Computed values

1. monoclinic Sc3Pd2Al2Ga2 (Pm): DFT (LDA) (remark: doubtful: it includes the strain energy of another functional's geometry) Sc3Pd2Ga4–Sc3Pd2Al4 mixing energy (P-6 endmembers as reference) -19.41 meV/atom